Simulation summary

Q: What does DFT-HSE06 give for skutterudite RhP3 (r2SCAN-relaxed structure) (remark: its Fermi surface is small, so slight doping could change this greatly)?
A: The ballistic-limit conductance per cross-sectional area, current crossing the (001) plane is 0.00719 ×10¹⁵ S/m², the ballistic-limit conductance per cross-sectional area, current crossing the (110) plane is 0.00718 ×10¹⁵ S/m² and the ballistic-limit conductance per cross-sectional area, current crossing the (111) plane is 0.00724 ×10¹⁵ S/m².

Q: What does DFT-r2SCAN give for polar orthorhombic (Pca21) ZrO2 with Gd on 6.25% of the cation sites and compensating vacancies on 1.56% of the O sites ((001) film at +2% biaxial strain, one quasi-random Zr30Gd2O63 cell, single domain, axis 1 the long one and 3 along the polarization as counted from fluorite) (remark: not checked against measurements)?
A: The effective piezoelectric coefficient d33,f of a clamped film along the film normal is -5.08 pm/V.

Q: What does r2SCAN on r2SCAN+rVV10 geometries give for a Ta atom (bonded to 5 Cl, and to O of the surface) of intact adsorbed TaCl5 on amorphous InGaZnO4 with 6.9 OH groups/nm² (surface coverage 0.86 nm⁻²) (remark: one small patch, and a learned potential made the glass; the surface is metastable, as it has a lower form; at best metastable, as a reacted form is lower; a bond of the surface opens; less sure, as electrons probably drifted into a level that the hole pulls down)?
A: The q_Bader(Ta) with the core hole (hole charge included) is 2.34 e and the change in adsorbate Bader electron population from the ground state to the core-hole state (overestimates electron transfer) is 0.41.

Task: estimate the DD-PBE0 on HSE06 geometries result for the Ag–H complex (Ag_Si–H_i) in diamond cubic Si [Fd-3m] (charge +1, spin 1/2, about C1 symmetry, nucleus: Si with 4 Si at 2.35 to 2.36 Å, 3.74 Å from the atom with the most spin) (remark: the isotropic part lacks core polarization).
Answer: isotropic hyperfine constant a(²⁹Si) -14.5 MHz and ²⁹Si anisotropic HFCC A_aniso (A∥ = A_iso + 2A_aniso) -4.26 MHz

Task: estimate the ωB97X-D3(BJ) result for the transition state of the gas-phase protolysis MoCl4 + N2H4 → Mo(NH2NH)Cl3 + HCl (triplet path).
Answer: imaginary frequency magnitude 196 1/cm, net charge of the first reactant fragment from Hirshfeld population analysis -0.22 e and summed atomic spin populations Σρ_spin of the reactant 1 fragment 1.95

Task: estimate the transition-state theory on rev-vdW-DF2//r2SCAN+rVV10 result for the etch step SF6(g) → 3 F (each on 1 Ir) + SF3 (near the surface, with no covalent bond to it), where the SF3 is held as a cation (SF6 breaking its S-F bond) on clean Ir(111) slab (1.02 nm² surface cell) (remark: not checked against measurements; a structure isn't fully relaxed).
Answer: log10 of the pseudo-first-order rate constant in s⁻¹ per free site, from the gas at 1 Torr and 25 °C -1.6, log10 of the pseudo-first-order rate constant in s⁻¹ per free site, from the gas at 1 Torr and 250 °C 0.9, log10 of the pseudo-first-order rate constant in s⁻¹ per free site, from the gas at 1 Torr and 600 °C 2.5, log10 of the kinetic constant in s⁻¹ for the adsorbed molecule passing over the barrier at 25 °C 6.1 and log10 of the kinetic constant in s⁻¹ for the adsorbed molecule passing over the barrier at 250 °C 9.5

Task: estimate the r2SCAN+rVV10 result for one Pt adatom on freestanding intact graphene with the in-plane lattice expanded by 6% biaxially (adsorption geometry, 72-atom sheet under periodic boundary conditions).
Answer: work function on the side with the atom 4.51 eV

Task: estimate the rev-vdW-DF2 result for (CH3)2NNH2 on the (111) surface of nickel (remark: this method missed its lab check).
Answer: adsorption energy (negative values indicate binding) -1.42 eV and formation energy referenced to gas-phase CH4, NH3 and H2 1.98 eV

Q: What does ωB97M-V//ωB97X-D3(BJ) give for the gas-phase dissociation AlH3(C2H4)⁻ → AlH2(C2H4) + H⁻ (remark: not checked against measurements)?
A: The dissociation energy D_0 is 2.81 eV.

Task: estimate the r2SCAN+rVV10//rev-vdW-DF2 result for the reaction CH3N(a) → CH3(a) + N(a) on IrSi(011), Si termination, b < a < c axis convention (remark: the same calculation in rev-vdW-DF2 missed its lab check).
Answer: energy barrier for the surface reaction from the adsorbed initial state 2.21 eV

Q: What does HSE06 on r2SCAN geometries give for an O atom (bonded to 2 Ga and 1 Zn at 1.82 to 1.93 Å) in amorphous Ga-Zn oxide (Ga:Zn = 1:1) (defect-free, quenched sample 1) (remark: such values missed their lab check; a learned potential made the glass)?
A: The ¹⁷O quadrupole coupling C_Q (eQV_zz/h) is 5.61 MHz.

Task: estimate the rev-vdW-DF2 result for the dissociation of adsorbed MoO2Cl2 into adsorbed MoO2Cl and Cl on Mo(110) (remark: this method missed its lab check; it probably has a faster way to split).
Answer: energy barrier for the surface reaction from the adsorbed initial state 0.50 eV and apparent activation energy relative to the gas-phase reactant -4.49 eV

Task: estimate the harmonic transition-state theory on rev-vdW-DF2 result for the reaction CH3CNCH3* → CH3NCCH2* + H* on Cu(111) (remark: this method missed its lab check on barriers).
Answer: lg(k_fwd/s⁻¹) at 200 °C -2.2, lg(k_fwd/s⁻¹) at 300 °C 0.3, lg(k_fwd/s⁻¹) at 400 °C 2.0 and log10 of the reverse reaction rate per site in s⁻¹ at unit coverages and 300 °C 7.3

Task: estimate the r2SCAN-D4//ωB97X-D3(BJ) result for the gas-phase electron-impact dissociative ionization e + H2S → SH⁺ + H + 2e (remark: not checked against measurements).
Answer: E_th (thermochemical, 0 K) 14.14 eV

Task: estimate the PBEsol ΔSCF on r2SCAN geometries result for S on C's site next to interstitial H in C [Fd-3m] (charge +1, atom: S with 1 H at 1.28 Å and 4 C at 1.71 to 1.80 Å, part of the defect) (remark: such values missed their lab check, which had only other elements).
Answer: S 2p core-level binding energy shift relative to substitutional S on the C site in charge state +2 -2.49 eV

Task: estimate the BEEF-vdW on rev-vdW-DF2 geometries result for an ordered monolayer of the thiol C6H5F9S (R-SH → RS* + H*, R = 1H,1H,2H,2H-perfluorohexyl, H* on a surface anion) on pristine (111) face of Cu2O (1.61 × 10¹⁴ molecules/cm², 1 per cell) (remark: not checked against measurements; a non-stoichiometric surface may be more stable; includes a rearrangement of the surface).
Answer: average reaction energy per adsorbate (uncoated surface and gas as reference, negative = favourable) -2.28 eV